DFT results

According to r²SCAN, rhombohedral Na<sub>9</sub>Be<sub>3</sub>B<sub>11</sub>O<sub>24</sub> (space group R3, no. 146) has a maximum energy harvesting figure of merit e<sub>31</sub>,f²/ε of 3.7 GPa.

At the a symmetry test for piezoelectricity level, monoclinic CuCaLiSiS<sub>4</sub> (space group P2<sub>1</sub>/c, no. 14) shows a maximum energy harvesting figure of merit e<sub>31</sub>,f²/ε of 0.0 GPa, a hydrostatic piezoelectric strain constant of 0.0 pC/N, a maximum shear piezoelectric coefficient of 0.0 pC/N and a largest squared coupling factor of the thickness-shear mode of 0.0 %.

According to a symmetry test for piezoelectricity, α-MnS (space group Fm-3m) has a maximum energy harvesting figure of merit e<sub>31</sub>,f²/ε of 0.0 GPa, a hydrostatic piezoelectric strain constant of 0.0 pC/N, a maximum shear piezoelectric coefficient of 0.0 pC/N and a largest squared coupling factor of the thickness-shear mode of 0.0 %.